DFT results

Q: What does SCAN give for InGa3PBi3 (Pmm2) (on the lattice of InGa3PSb3)?
A: The electronic DOS in a window of about ±0.2 eV centered on the Fermi energy is 0.110 states/eV per atom.

Task: estimate the DFT-r2SCAN result for rhombohedral Ca2Rh3As (R-3m, No. 166) (+1% equibiaxial strain in (0001)).
Answer: electronic DOS in a window of about ±0.2 eV centered on the Fermi energy 0.493 states/eV per atom, elastic strain energy 2.356 meV per atom and average in-plane stress (tensile positive) 2.070 GPa

Q: What does MS0 give for Ag2CoAl3 (P4/mmm) (on the lattice of Ir2CoAl3)?
A: The electronic DOS in a window of about ±0.2 eV centered on the Fermi energy is 0.416 states/eV per atom.

Q: What does vdW-DF3-opt1 give for orthorhombic V5Pt (Cmmm, No. 65)?
A: The electronic DOS in a window of about ±0.2 eV centered on the Fermi energy is 0.854 states/eV per atom.

Task: estimate the DFT-HSE06 result for rhombohedral Ti2ZnAl3 (R-3m, No. 166) (remark: doubtful: a missing or small moment may come from starting with too little spin, or none).
Answer: electronic DOS in a window of about ±0.2 eV centered on the Fermi energy 0.420 states/eV per atom

Task: estimate the PBEsol+D3(BJ) result for orthorhombic BaLi3 (Pmmm, No. 47) (fixed BaMg3 cell) (remark: doubtful).
Answer: electronic DOS in a window of about ±0.2 eV centered on the Fermi energy 0.775 states/eV per atom and average electron speed at the Fermi level 3.810 10⁵ m/s

Q: What does DFT-HSE06 give for hexagonal La2Pd2GeAs (P-6m2, No. 187) (at 4 GPa)?
A: The electronic DOS in a window of about ±0.2 eV centered on the Fermi energy is 0.477 states/eV per atom.

Task: estimate the HISS result for orthorhombic copper germanium telluride (Imm2, No. 44) (-2.25% [001] uniaxial strain).
Answer: electronic DOS in a window of about ±0.2 eV centered on the Fermi energy 0.035 states/eV per atom

Q: What does WC give for L10 NiFe (P4/mmm, No. 123) (+1.5% [100] uniaxial strain)?
A: The electronic DOS in a window of about ±0.2 eV centered on the Fermi energy is 0.663 states/eV per atom, the spin polarization ratio near the Fermi energy is -45.59 % and the max. atomic spin moment ms is 2.642 Bohr magnetons.
Measurements on unstrained Fe0.5Ni0.5 (alloy, Fm-3m) find an ordered moment of 2.6 μB (for Fe, neutron diffraction and magnetometry).

Q: What does DFT-PBEsol give for hexagonal Mg3Ir2RhSn3 (P-62m, No. 189)?
A: The electronic DOS in a window of about ±0.2 eV centered on the Fermi energy is 0.472 states/eV per atom, the G_VRH is 51.09 GPa, the Young's modulus E in the Hill approximation is 134.3 GPa, the elastic constant C11 is 220.5 GPa, the elastic constant C12 is 109.9 GPa and the elastic constant C13 is 90.58 GPa.

Task: estimate the DFT-r2SCAN result for CoAu3 (R-3m).
Answer: electronic DOS in a window of about ±0.2 eV centered on the Fermi energy 0.472 states/eV per atom, average electron speed at the Fermi level 6.255 10⁵ m/s, spin polarization ratio near the Fermi energy -43.22 % and max. atomic spin moment ms 2.144 Bohr magnetons

Task: estimate the DFT-r2SCAN result for rhombohedral CuGeBiTe (R3m, No. 160).
Answer: electronic DOS in a window of about ±0.2 eV centered on the Fermi energy 0.159 states/eV per atom and average electron speed at the Fermi level 5.277 10⁵ m/s

Q: What does vdW-DF-C09 give for D019 MoCo3?
A: The electronic DOS in a window of about ±0.2 eV centered on the Fermi energy is 1.051 states/eV per atom, the spin polarization ratio near the Fermi energy is 0.97 % and the max. atomic spin moment ms is 0.151 Bohr magnetons.

Task: estimate the DFT-r2SCAN result for orthorhombic Sc2AuAl3 (Pmm2, No. 25).
Answer: electronic DOS in a window of about ±0.2 eV centered on the Fermi energy 0.528 states/eV per atom, free-carrier plasma energy averaged over all directions 4.145 eV and (ρλ)_avg over directions 14.43 10⁻¹⁶ Ω m²

Q: What does DFT (LDA) give for Cr3Ge (Pm-3n) (-3% biaxial strain in the (111) plane)?
A: The electronic DOS in a window of about ±0.2 eV centered on the Fermi energy is 0.734 states/eV per atom.

Task: estimate the DFT-PBEsol result for WNi4 (R-3m) (on the lattice of WPd4).
Answer: electronic DOS in a window of about ±0.2 eV centered on the Fermi energy 1.868 states/eV per atom, spin polarization ratio near the Fermi energy -60.20 % and max. atomic spin moment ms 0.739 Bohr magnetons